Relaxed structures from a DFT study of F on O's site in a stack of monoclinic HfO2(001) between Ti3AlC(001) electrodes

They can include metastable forms and reference structures, such as a clean host or a free molecule. Learned potentials proposed many of the starting structures, and made any amorphous part.

A periodic cell (Al24C16FHf60O119Ti56, net moment 0.7 μB), relaxed in r2SCAN:
276
Lattice="11.465 0 0 0.1213 11.555 0 -0.1703 -0.0264 27.0617" pbc="T T T"
Al 5.272 0.041 0.02
Al 11.009 0.035 0.044
Ti 5.627 3.118 0.005
Ti 2.591 6.077 0.044
Al 8.386 8.844 0.017
Al 8.294 3.102 0.225
Al 5.447 5.796 0.203
Al 2.553 8.815 0.178
Ti 1.078 1.586 1.822
Ti 6.886 10.223 1.844
Ti 3.91 1.589 1.869
Ti 1.121 4.428 1.895
Ti 9.728 7.325 1.946
C 2.469 0.128 1.965
C 8.214 0.115 2.02
Ti 6.764 1.535 2.028
Ti 9.68 1.547 2.042
Ti 3.936 4.419 2.023
Ti 6.91 7.369 1.977
C 5.44 8.773 1.997
C 11.177 8.778 2.026
Ti 4.046 10.245 2.027
Ti 9.729 10.204 1.968
C 5.383 3.007 2.097
C 11.116 3.003 2.051
Ti 9.744 4.489 2.142
C 2.545 5.888 2.117
C 8.29 5.894 2.087
Ti 1.082 7.287 2.064
Ti 4.016 7.309 2.116
Ti 1.137 10.241 2.067
Ti 6.834 4.465 2.227
Ti 8.167 0.032 4.097
Al 5.349 0.121 4.101
Al 11.083 0.134 4.092
Ti 2.508 0.234 4.072
Al 2.514 3.008 4.141
Ti 11.233 3.032 4.149
Ti 11.096 8.717 4.125
Al 2.58 8.763 4.12
Ti 5.541 8.814 4.106
Al 8.31 8.768 4.13
Ti 5.288 2.96 4.184
Al 8.266 2.987 4.171
Ti 2.494 5.788 4.196
Al 5.413 5.903 4.194
Al 11.153 5.888 4.186
Ti 8.325 5.982 4.227
Ti 1.147 10.23 6.064
Ti 4.077 10.284 6.128
C 2.482 0.115 6.185
C 8.224 0.112 6.185
Ti 6.741 1.485 6.237
Ti 9.69 1.53 6.166
C 11.118 3.002 6.246
Ti 6.848 4.432 6.233
Ti 3.998 7.352 6.218
C 5.449 8.782 6.205
C 11.17 8.774 6.234
Ti 9.739 10.198 6.184
Ti 1.1 1.585 6.305
Ti 3.9 1.586 6.324
C 5.399 2.991 6.305
Ti 3.955 4.439 6.313
Ti 9.745 4.484 6.276
C 2.554 5.901 6.307
Ti 1.08 7.293 6.298
Ti 6.912 10.204 6.276
Ti 1.131 4.423 6.45
C 8.276 5.899 6.399
Ti 6.89 7.358 6.366
Ti 9.703 7.359 6.429
Al 2.578 8.9 8.04
Al 11.071 0.035 8.113
Al 8.276 2.901 8.062
Al 5.405 5.858 8.204
Ti 2.406 0 8.318
Al 5.3 0.076 8.317
Ti 8.219 0.161 8.288
Al 2.589 3.057 8.315
Al 11.119 5.861 8.266
Ti 5.381 8.833 8.314
Ti 11.1 2.765 8.384
Ti 5.312 3.072 8.424
Al 8.393 8.954 8.387
Ti 11.321 8.95 8.365
Ti 2.632 6.186 8.457
Ti 8.314 5.472 8.576
O 3.593 3.207 9.887
O 10.354 5.853 9.961
O 2.5 0.74 10.082
O 8.079 1.034 10.122
O 5.729 8.21 10.105
O 0.226 2.359 10.338
O 11.305 8.597 10.296
O 2.604 6.736 10.49
O 7.69 4.897 10.564
Hf 6.425 6.437 10.917
Hf 1.845 8.543 10.899
Hf 10.954 4.119 10.969
Hf 4.133 1.499 11.099
Hf 7.775 2.906 11.098
Hf 8.782 11.006 11.083
Hf 3.22 4.903 11.181
Hf 0.853 0.642 11.251
O 5.814 2.753 11.361
Hf 10.162 7.35 11.373
Hf 5.477 9.719 11.377
O 8.139 7.319 11.601
O 10.386 0.08 11.718
O 1.243 4.679 11.687
O 3.525 9.474 11.72
O 5.398 0.159 11.892
O 5.091 5.392 12.113
O 9.632 3.107 12.178
O 7.387 9.995 12.265
O 0.599 7.59 12.421
O 2.714 0.709 12.5
O 3.542 3.12 12.526
O 1.222 10.142 12.493
O 8.102 0.931 12.614
O 10.411 5.586 12.585
O 5.83 7.85 12.615
O 0.469 1.652 13.048
O 9.727 8.681 12.967
O 7.393 3.825 13.087
O 2.88 5.966 13.166
Hf 5.416 3.583 13.415
Hf 9.957 1.231 13.511
Hf 7.718 8.206 13.503
Hf 0.884 5.812 13.554
Hf 2.983 10.425 13.567
F 5.145 10.204 13.718
Hf 6.723 0.005 13.834
Hf 9.098 4.548 13.902
Hf 4.518 6.841 13.913
Hf 11.454 9.143 13.923
Hf 2.24 2.204 13.982
O 5.729 1.726 14.192
O 3.386 8.51 14.234
O 1.261 3.971 14.316
O 8.204 6.377 14.257
O 10.559 10.995 14.324
O 5.456 5.151 14.833
O 10.001 2.861 14.859
O 7.783 9.826 14.857
O 3.119 0.47 14.985
O 0.88 7.439 14.969
O 8.431 0.816 15.141
O 3.874 3.114 15.167
O 10.805 5.402 15.182
O 6.248 7.749 15.177
O 1.624 10.032 15.177
O 8.083 4.273 15.729
O 10.348 8.827 15.703
O 1.162 1.893 15.785
O 3.598 6.574 15.843
O 5.977 11.291 15.822
Hf 4.776 1.427 16.138
Hf 0.225 3.721 16.134
Hf 7.129 6.065 16.118
Hf 9.446 10.672 16.097
Hf 2.56 8.309 16.159
Hf 8.524 2.44 16.515
Hf 6.307 9.402 16.518
Hf 1.625 0.091 16.604
Hf 3.97 4.711 16.554
Hf 10.868 7.038 16.562
O 4.287 9.163 16.838
O 6.508 2.223 16.859
O 1.957 4.479 16.896
O 11.196 11.326 16.94
O 8.857 6.721 16.951
O 10.411 2.697 17.475
O 5.869 5.034 17.507
O 8.203 9.643 17.509
O 3.533 0.401 17.561
O 1.303 7.309 17.551
O 8.796 0.562 17.75
O 4.242 2.854 17.776
O 11.16 5.172 17.803
O 6.591 7.498 17.788
O 2.039 9.775 17.832
O 1.252 1.091 18.422
O 8.157 3.478 18.355
O 10.5 8.1 18.372
O 5.936 10.327 18.409
O 3.611 5.667 18.454
Hf 10.694 0.827 18.732
Hf 6.152 3.161 18.726
Hf 1.597 5.444 18.769
Hf 8.483 7.786 18.767
Hf 3.941 10.076 18.772
Hf 3.001 1.811 19.189
Hf 9.872 4.176 19.159
Hf 5.344 6.47 19.18
Hf 0.761 8.751 19.207
Hf 7.675 11.081 19.16
O 6.607 1.333 19.504
O 1.984 3.571 19.499
O 4.323 8.227 19.513
O 11.339 10.582 19.607
O 9.035 6.027 19.662
O 10.756 2.493 20.043
O 1.663 7.074 20.144
O 8.57 9.406 20.149
O 3.89 0.126 20.152
O 6.269 4.774 20.159
O 4.68 2.738 20.347
O 9.237 0.408 20.352
O 7.007 7.357 20.404
O 0.13 5.025 20.45
O 2.451 9.64 20.537
O 8.785 3.852 20.953
O 11.141 8.415 21.019
O 6.638 10.806 20.997
O 1.966 1.485 21.084
O 4.367 6.182 21.06
Hf 5.526 1.01 21.33
Hf 0.997 3.304 21.34
Hf 7.914 5.66 21.432
Hf 3.394 7.943 21.429
Hf 10.283 10.289 21.395
Hf 9.235 2.046 21.712
Hf 4.849 4.328 21.791
Hf 0.229 6.639 21.826
Hf 7.096 8.999 21.822
Hf 2.466 11.222 21.921
O 2.794 3.963 22.108
O 7.273 1.643 22.211
O 5.082 8.742 22.199
O 0.505 10.904 22.37
O 11.127 2.286 22.515
O 9.723 5.968 22.499
O 2.101 6.865 22.675
O 4.239 0.036 22.783
O 6.677 4.64 22.831
O 9.058 9.226 22.758
O 9.552 0.231 22.933
O 5.024 2.457 22.889
O 7.418 7.198 22.962
O 0.534 4.731 23.137
O 2.838 9.346 23.294
O 8.853 3.142 23.573
O 11.319 7.762 23.618
O 4.428 5.313 23.667
O 6.773 10.083 23.666
O 1.935 0.712 23.871
Hf 2.479 4.88 23.927
Hf -0.071 0.849 23.966
Hf 9.304 7.384 24.047
Hf 6.966 2.544 24.076
Hf 4.795 9.792 24.11
Hf 3.77 1.587 24.323
Hf 10.302 4.294 24.285
Hf 6.131 6.18 24.425
Hf 8.638 10.675 24.37
Hf 1.612 8.145 24.499
O 5.331 7.985 24.871
O 7.612 0.819 24.954
O 2.649 3.208 25.022
O 8.166 5.978 25.015
O 11.13 2.598 25.059
O 2.248 6.399 25.18
O 5.349 2.385 25.306
O 10.558 11.243 25.308
O 9.022 8.861 25.408
O 4.299 11.459 25.417
Ti 5.176 8.502 26.911
Ti 2.533 11.438 26.935
Ti 7.91 0.379 26.985
Al 2.414 3.039 26.952
Ti 10.877 3.029 26.964
Ti 8.004 5.692 26.983
Al 10.894 5.818 26.967
Ti 11.046 8.718 26.988

A periodic cell (Al24C16FHf60O119Ti56, net moment 0.8 μB), relaxed in r2SCAN:
276
Lattice="11.465 0 0 0.1213 11.555 0 -0.1703 -0.0264 27.0617" pbc="T T T"
Al 5.298 0.034 0.007
Ti 5.652 3.121 0
Ti 2.632 6.077 0.04
Al 8.41 8.837 0.018
Al 11.037 0.033 0.051
Al 8.317 3.091 0.233
Al 5.481 5.792 0.212
Al 2.582 8.811 0.178
Ti 1.107 1.579 1.823
Ti 6.911 10.219 1.827
Ti 3.937 1.581 1.853
Ti 1.153 4.423 1.88
Ti 9.758 7.321 1.931
C 2.498 0.123 1.966
C 8.242 0.108 2.023
Ti 6.784 1.519 2.019
C 11.145 2.998 2.041
Ti 3.963 4.409 2.025
Ti 6.944 7.367 1.98
C 5.468 8.766 1.988
C 11.208 8.774 2.02
Ti 4.079 10.245 2.012
Ti 9.756 10.197 1.973
Ti 9.706 1.542 2.058
C 5.413 2.999 2.086
Ti 9.776 4.486 2.138
C 2.577 5.882 2.106
C 8.319 5.887 2.069
Ti 1.113 7.281 2.057
Ti 4.044 7.306 2.133
Ti 1.173 10.232 2.079
Ti 6.87 4.452 2.233
Ti 8.161 0.011 4.099
Al 5.375 0.099 4.111
Al 11.121 0.124 4.079
Ti 2.576 0.23 4.075
Al 2.552 2.991 4.132
Ti 11.287 3.034 4.135
Ti 11.121 8.693 4.114
Al 2.617 8.766 4.112
Ti 5.577 8.847 4.098
Al 8.338 8.77 4.118
Ti 5.305 2.898 4.163
Al 8.296 2.972 4.151
Ti 2.51 5.764 4.18
Al 5.447 5.889 4.171
Al 11.191 5.882 4.164
Ti 8.38 5.996 4.206
Ti 1.182 10.227 6.038
Ti 9.73 1.519 6.101
C 2.525 0.11 6.174
C 8.26 0.097 6.184
C 5.436 2.984 6.238
C 11.154 2.992 6.235
Ti 6.901 4.415 6.16
Ti 9.806 4.494 6.231
Ti 4.03 7.328 6.156
C 5.481 8.768 6.173
C 11.208 8.768 6.216
Ti 9.759 10.177 6.169
Ti 4.116 10.272 6.213
Ti 6.771 1.459 6.261
Ti 1.149 1.591 6.286
Ti 3.974 4.399 6.297
C 2.585 5.881 6.277
Ti 1.108 7.274 6.283
Ti 6.944 7.357 6.31
Ti 3.963 1.558 6.437
C 8.318 5.887 6.379
Ti 9.743 7.353 6.426
Ti 6.94 10.192 6.37
Ti 1.167 4.409 6.456
Al 8.38 2.926 7.987
Al 2.598 8.867 8.021
Al 11.086 0.033 8.063
Al 5.437 5.822 8.123
Ti 8.334 0.195 8.29
Ti 5.631 3.071 8.337
Al 11.149 5.837 8.267
Ti 5.408 8.589 8.258
Ti 11.353 8.958 8.344
Ti 2.437 11.531 8.285
Al 5.357 0.028 8.354
Ti 11.118 2.749 8.37
Al 2.628 3.087 8.355
Ti 2.69 6.185 8.387
Al 8.444 8.957 8.414
Ti 8.332 5.472 8.541
O 2.496 0.638 10.05
O 10.378 5.852 9.961
O 8.056 0.954 10.144
O 3.042 3.296 10.136
O 5.753 8.338 10.137
O 0.213 2.372 10.325
O 5.75 2.765 10.321
O 11.299 8.593 10.267
O 5.267 11.478 10.264
O 2.522 6.648 10.414
O 7.64 4.963 10.487
Hf 4.072 1.661 10.903
Hf 7.692 2.938 10.878
Hf 6.381 6.515 10.889
Hf 1.809 8.488 10.886
Hf 10.902 4.103 10.983
Hf 8.818 10.969 11.148
Hf 0.867 0.662 11.263
Hf 10.121 7.368 11.349
Hf 3.16 4.958 11.371
Hf 5.4 9.817 11.406
O 8.107 7.323 11.62
O 10.416 0.118 11.736
O 3.456 9.395 11.671
O 1.159 4.69 11.793
O 9.537 3.115 12.136
O 5.034 5.549 12.069
O 7.315 10.053 12.194
O 2.758 0.803 12.444
O 0.536 7.595 12.417
F 5.637 1.522 12.485
O 1.22 10.182 12.468
O 3.699 3.193 12.633
O 10.32 5.599 12.591
O 8.142 0.83 12.697
O 5.826 7.91 12.657
O 7.234 3.751 12.944
O 9.696 8.815 12.865
O 0.48 1.711 13.033
O 2.811 6.056 13.195
O 5.075 10.714 13.281
Hf 9.954 1.248 13.522
Hf 7.689 8.254 13.484
Hf 3.048 10.466 13.536
Hf 0.789 5.823 13.586
Hf 5.42 3.374 13.727
Hf 8.958 4.52 13.809
Hf 4.527 6.847 13.907
Hf 11.449 9.193 13.893
Hf 6.667 0.082 13.956
Hf 2.232 2.212 13.987
O 8.14 6.381 14.226
O 3.504 8.594 14.273
O 1.317 4.014 14.367
O 10.577 11.03 14.352
O 9.953 2.92 14.817
O 5.412 5.136 14.864
O 7.733 9.864 14.852
O 3.075 0.509 14.996
O 0.866 7.483 14.958
O 8.454 0.828 15.21
O 10.784 5.421 15.178
O 6.233 7.749 15.203
O 1.625 10.039 15.171
O 3.908 3.069 15.251
O 7.962 4.242 15.642
O 10.286 8.818 15.644
O 1.097 1.894 15.754
O 3.56 6.58 15.833
O 5.92 11.276 15.843
Hf 0.202 3.74 16.127
Hf 7.111 6.073 16.117
Hf 2.553 8.339 16.147
Hf 9.438 10.677 16.11
Hf 4.768 1.412 16.236
Hf 8.491 2.461 16.515
Hf 10.851 7.062 16.544
Hf 6.291 9.39 16.544
Hf 1.598 0.1 16.593
Hf 3.942 4.746 16.593
O 6.493 2.191 16.935
O 1.938 4.459 16.931
O 4.279 9.148 16.887
O 8.84 6.705 16.951
O 11.179 11.304 16.965
O 10.375 2.711 17.455
O 5.846 5.051 17.526
O 1.28 7.319 17.542
O 8.184 9.65 17.511
O 3.481 0.385 17.593
O 8.783 0.57 17.781
O 4.224 2.872 17.838
O 11.139 5.186 17.803
O 6.581 7.511 17.807
O 2.021 9.779 17.836
O 8.132 3.54 18.334
O 10.479 8.134 18.346
O 1.222 1.136 18.404
O 5.918 10.355 18.423
O 3.587 5.701 18.461
Hf 10.675 0.836 18.74
Hf 6.132 3.175 18.764
Hf 1.568 5.455 18.777
Hf 8.472 7.794 18.772
Hf 3.918 10.084 18.792
Hf 2.967 1.821 19.211
Hf 9.85 4.192 19.155
Hf 5.329 6.484 19.199
Hf 0.743 8.762 19.2
Hf 7.66 11.093 19.175
O 6.615 1.357 19.546
O 1.976 3.592 19.527
O 4.321 8.239 19.542
O 11.34 10.6 19.622
O 9.032 6.047 19.676
O 10.733 2.512 20.036
O 1.645 7.09 20.143
O 8.555 9.414 20.149
O 3.875 0.14 20.172
O 6.254 4.791 20.18
O 9.231 0.411 20.37
O 4.669 2.746 20.38
O 6.996 7.362 20.419
O 0.112 5.038 20.455
O 2.438 9.65 20.545
O 8.759 3.857 20.948
O 11.116 8.42 21.007
O 6.622 10.81 21.011
O 1.938 1.49 21.091
O 4.344 6.185 21.071
Hf 5.512 1.017 21.351
Hf 0.975 3.318 21.353
Hf 7.904 5.668 21.44
Hf 3.379 7.951 21.441
Hf 10.278 10.299 21.402
Hf 9.22 2.054 21.717
Hf 4.832 4.336 21.811
Hf 0.214 6.651 21.823
Hf 7.082 9.005 21.828
Hf 2.451 11.231 21.933
O 2.777 3.961 22.126
O 7.264 1.637 22.234
O 5.072 8.742 22.212
O 0.496 10.901 22.39
O 11.114 2.271 22.503
O 9.716 5.976 22.501
O 2.084 6.863 22.678
O 4.224 0.039 22.798
O 6.667 4.644 22.84
O 9.044 9.233 22.756
O 9.544 0.235 22.942
O 5.017 2.463 22.91
O 7.411 7.202 22.979
O 0.506 4.733 23.148
O 2.828 9.342 23.3
O 8.844 3.15 23.571
O 11.309 7.782 23.607
O 4.418 5.317 23.685
O 6.761 10.089 23.673
O 1.923 0.721 23.881
Hf 2.457 4.883 23.934
Hf -0.085 0.863 23.978
Hf 9.302 7.4 24.041
Hf 6.962 2.544 24.084
Hf 4.787 9.781 24.119
Hf 3.763 1.586 24.335
Hf 10.257 4.335 24.308
Hf 6.14 6.162 24.432
Hf 8.627 10.681 24.368
Hf 1.6 8.148 24.505
O 5.344 7.975 24.874
O 7.614 0.823 24.967
O 11.11 2.628 25.047
O 2.65 3.213 25.029
O 8.223 5.921 24.983
O 2.257 6.409 25.182
O 5.352 2.362 25.319
O 10.536 11.263 25.323
O 9.019 8.867 25.403
O 4.293 11.451 25.423
Al 2.432 3.036 26.949
Ti 5.203 8.489 26.904
Ti 2.554 11.429 26.927
Ti 7.947 0.374 26.986
Ti 10.891 3.031 26.96
Ti 8.039 5.673 26.968
Al 10.93 5.825 26.968
Ti 11.075 8.72 26.987

A periodic cell (Al24C16FHf60O119Ti56, net moment 0.7 μB), relaxed in r2SCAN:
276
Lattice="11.465 0 0 0.1213 11.555 0 -0.1703 -0.0264 27.0617" pbc="T T T"
Al 5.303 0.031 0.008
Ti 5.658 3.121 0
Ti 2.637 6.075 0.039
Al 8.413 8.836 0.021
Al 11.042 0.032 0.052
Al 8.322 3.09 0.234
Al 5.486 5.791 0.213
Al 2.587 8.81 0.178
Ti 1.113 1.579 1.82
Ti 6.916 10.218 1.831
Ti 3.943 1.578 1.852
Ti 1.157 4.423 1.879
Ti 9.765 7.318 1.932
C 2.503 0.12 1.963
C 8.248 0.106 2.028
Ti 6.792 1.518 2.021
C 11.15 2.997 2.039
Ti 3.968 4.407 2.023
Ti 6.95 7.366 1.98
C 5.474 8.764 1.992
C 11.213 8.772 2.02
Ti 4.083 10.241 2.015
Ti 9.76 10.193 1.974
Ti 9.713 1.539 2.059
C 5.418 2.998 2.083
Ti 9.78 4.483 2.139
C 2.583 5.881 2.105
C 8.325 5.886 2.068
Ti 1.12 7.282 2.056
Ti 4.051 7.304 2.131
Ti 1.176 10.232 2.077
Ti 6.874 4.452 2.232
Ti 8.169 0.006 4.104
Al 5.382 0.095 4.109
Al 11.126 0.12 4.079
Ti 2.579 0.229 4.07
Al 2.557 2.99 4.127
Al 8.301 2.97 4.149
Ti 11.291 3.031 4.13
Ti 11.128 8.693 4.114
Al 2.623 8.761 4.112
Ti 5.586 8.839 4.103
Al 8.345 8.767 4.122
Ti 5.31 2.896 4.156
Ti 2.518 5.766 4.18
Al 5.453 5.889 4.171
Al 11.199 5.882 4.164
Ti 8.385 5.996 4.205
Ti 1.189 10.225 6.038
Ti 9.736 1.514 6.096
C 2.53 0.107 6.166
C 8.267 0.092 6.192
C 5.442 2.981 6.225
C 11.16 2.99 6.227
Ti 6.905 4.417 6.158
Ti 9.81 4.491 6.222
Ti 4.038 7.325 6.166
C 5.489 8.765 6.182
C 11.219 8.766 6.218
Ti 9.763 10.17 6.177
Ti 4.116 10.262 6.199
Ti 6.779 1.456 6.254
Ti 1.154 1.589 6.279
Ti 3.979 4.396 6.292
C 2.592 5.879 6.278
Ti 1.122 7.278 6.288
Ti 6.952 7.356 6.319
Ti 3.97 1.553 6.423
Ti 1.17 4.41 6.449
C 8.325 5.886 6.376
Ti 9.752 7.352 6.42
Ti 6.95 10.185 6.379
Al 8.386 2.926 7.977
Al 2.617 8.874 8.046
Al 11.093 0.034 8.062
Al 5.44 5.819 8.125
Al 5.347 0.01 8.326
Ti 8.333 0.203 8.303
Al 2.628 3.08 8.341
Ti 5.634 3.07 8.319
Al 11.155 5.837 8.262
Ti 5.404 8.586 8.272
Ti 11.358 8.956 8.345
Ti 2.448 11.53 8.277
Ti 11.115 2.753 8.359
Ti 2.698 6.183 8.393
Al 8.461 8.944 8.439
Ti 8.338 5.479 8.536
O 10.359 5.859 9.948
O 2.468 0.677 10.022
O 3.036 3.301 10.115
O 8.042 0.897 10.169
O 5.68 8.281 10.169
O 5.195 11.408 10.203
O 0.205 2.385 10.316
O 5.739 2.787 10.283
O 11.369 8.576 10.261
O 2.54 6.668 10.437
O 7.641 4.949 10.45
Hf 7.686 2.906 10.85
Hf 4.076 1.643 10.872
Hf 6.374 6.474 10.915
Hf 1.842 8.511 10.915
Hf 10.878 4.111 10.975
Hf 0.856 0.69 11.235
Hf 8.82 10.911 11.181
Hf 3.14 4.947 11.349
Hf 10.12 7.386 11.325
Hf 5.307 9.791 11.381
O 8.098 7.296 11.628
O 10.439 0.067 11.738
O 1.145 4.696 11.774
O 9.534 3.095 12.124
O 5.061 5.421 12.124
O 7.257 10.05 12.216
F 5.655 1.385 12.272
O 2.74 0.801 12.428
O 0.511 7.586 12.427
O 1.321 10.076 12.419
O 3.676 3.174 12.596
O 10.304 5.597 12.578
O 8.176 0.781 12.709
O 5.817 7.856 12.657
O 9.685 8.864 12.812
O 7.246 3.792 12.872
O 0.479 1.71 13.02
O 2.808 6.038 13.193
O 5.063 10.666 13.272
Hf 9.971 1.236 13.53
Hf 7.676 8.248 13.477
Hf 3.068 10.488 13.527
Hf 5.398 3.563 13.62
Hf 0.775 5.82 13.579
Hf 8.952 4.513 13.799
Hf 6.67 0.034 13.913
Hf 4.488 6.886 13.916
Hf 11.457 9.181 13.888
Hf 2.24 2.222 13.977
O 8.144 6.382 14.235
O 3.474 8.607 14.266
O 1.29 4.009 14.352
O 10.609 11.02 14.352
O 5.955 1.872 14.548
O 9.947 2.925 14.807
O 7.744 9.864 14.843
O 5.401 5.183 14.867
O 3.1 0.542 14.992
O 0.869 7.481 14.958
O 8.493 0.817 15.225
O 3.858 3.118 15.235
O 10.775 5.425 15.174
O 6.233 7.761 15.205
O 1.609 10.052 15.172
O 7.924 4.22 15.621
O 10.274 8.8 15.613
O 1.083 1.89 15.741
O 3.546 6.599 15.84
O 5.868 11.241 15.821
Hf 0.191 3.736 16.118
Hf 7.112 6.076 16.12
Hf 9.449 10.673 16.111
Hf 4.767 1.444 16.225
Hf 2.536 8.357 16.157
Hf 8.48 2.454 16.523
Hf 10.848 7.059 16.543
Hf 6.285 9.4 16.544
Hf 1.6 0.111 16.588
Hf 3.925 4.757 16.591
O 1.924 4.465 16.928
O 4.273 9.138 16.897
O 6.517 2.113 17.037
O 8.841 6.695 16.957
O 11.187 11.296 16.971
O 10.366 2.709 17.45
O 5.838 5.047 17.521
O 1.274 7.326 17.544
O 8.182 9.649 17.506
O 3.493 0.399 17.59
O 8.796 0.562 17.796
O 4.232 2.869 17.823
O 11.134 5.189 17.802
O 6.583 7.504 17.811
O 2.022 9.789 17.839
O 8.131 3.57 18.327
O 10.475 8.148 18.335
O 1.226 1.141 18.399
O 5.92 10.367 18.425
O 3.58 5.702 18.465
Hf 10.68 0.835 18.744
Hf 6.14 3.169 18.777
Hf 1.563 5.455 18.779
Hf 8.47 7.798 18.773
Hf 3.921 10.086 18.793
Hf 2.971 1.82 19.21
Hf 9.848 4.197 19.155
Hf 5.327 6.482 19.198
Hf 0.74 8.765 19.201
Hf 7.662 11.099 19.181
O 1.978 3.593 19.525
O 4.326 8.243 19.546
O 6.649 1.372 19.598
O 11.348 10.604 19.63
O 9.04 6.056 19.684
O 10.733 2.517 20.032
O 1.643 7.093 20.142
O 8.554 9.42 20.149
O 3.88 0.144 20.173
O 6.255 4.8 20.186
O 9.24 0.41 20.381
O 4.669 2.747 20.378
O 6.996 7.366 20.421
O 0.114 5.038 20.455
O 2.441 9.651 20.546
O 8.755 3.857 20.948
O 11.112 8.419 21.003
O 6.618 10.807 21.016
O 1.936 1.487 21.086
O 4.34 6.186 21.072
Hf 5.517 1.019 21.36
Hf 0.975 3.317 21.351
Hf 7.904 5.671 21.441
Hf 3.38 7.953 21.442
Hf 10.281 10.301 21.407
Hf 9.218 2.055 21.721
Hf 4.833 4.339 21.813
Hf 0.214 6.652 21.822
Hf 7.083 9.006 21.83
Hf 2.453 11.232 21.934
O 2.778 3.959 22.126
O 5.073 8.739 22.218
O 7.269 1.626 22.257
O 0.499 10.898 22.395
O 11.115 2.266 22.499
O 9.717 5.977 22.502
O 2.083 6.862 22.677
O 4.224 0.037 22.803
O 6.668 4.644 22.844
O 9.045 9.233 22.757
O 9.548 0.234 22.949
O 5.018 2.465 22.912
O 7.412 7.202 22.981
O 0.506 4.732 23.148
O 2.829 9.341 23.301
O 8.848 3.155 23.574
O 11.31 7.785 23.604
O 4.418 5.319 23.685
O 6.763 10.089 23.678
O 1.925 0.726 23.879
Hf 2.457 4.882 23.933
Hf -0.083 0.863 23.98
Hf 9.304 7.401 24.041
Hf 6.968 2.545 24.094
Hf 4.788 9.779 24.122
Hf 3.765 1.585 24.337
Hf 10.259 4.34 24.312
Hf 6.142 6.161 24.434
Hf 8.629 10.68 24.372
Hf 1.601 8.147 24.505
O 5.348 7.975 24.878
O 7.621 0.822 24.976
O 11.114 2.629 25.045
O 2.654 3.214 25.029
O 8.225 5.924 24.985
O 2.259 6.408 25.181
O 5.354 2.358 25.322
O 10.543 11.258 25.325
O 9.027 8.866 25.406
O 4.294 11.45 25.426
Al 2.437 3.035 26.949
Ti 5.208 8.489 26.908
Ti 2.56 11.428 26.927
Ti 7.953 0.373 26.991
Ti 10.896 3.029 26.959
Ti 8.043 5.67 26.968
Al 10.934 5.824 26.968
Ti 11.076 8.72 26.985
